[r2SCAN meta-GGA] WMn5Al2 [P4/mmm], (111) slab: surface energy γ = 2.01 J m-2
[r2SCAN meta-GGA] orthorhombic antiperovskite Ba3SiO, (100) slab: surface energy γ = 0.47 J m-2